Computed values

α-cristobalite SiO2(101) slab with single (Q3) silanols at a coverage of 4.9 nm⁻², Hf atom (in C13H17HfO4; bonded to O and 6 C, and to 2 O of the surface) of the adsorbed product of the step O-Hf(MeCp)2(OMe)* + O3 → O-Hf(MeCp)(OMe)(MeCpO3)* (earlier: Hf(MeCp)2Me(OMe) binds at O-H and loses Me as CH4), adsorbate coverage of 0.61 per nm²
functional: PBEsol ΔSCF on r²SCAN+rVV10 geometries
remark: its lab check passed, but had no case like this; its calibration, in a metal, may not carry over; the product may have lower forms; less sure for a transition metal in a compound
Hf 4f7/2 core ionization energy (relative to the vacuum level of the surface with no adsorbate, calibrated using one experimental peak): 21.65 eV

bare a-InGaZnO4 surface, surface Zn atom (bonded to 3 O, and to O of the adsorbate; 1.6 Å below the adsorbate-free surface's top heavy atom) beside adsorbed atomic O, adsorbate coverage of 0.86 per nm²
functional: PBEsol ΔSCF on r²SCAN+rVV10 geometries
remark: its lab check passed, but had no case like this; one small patch, and a learned potential made the glass; a bond of the surface opens
Zn 2p3/2 BE shift from the substrate signal: 0.78 eV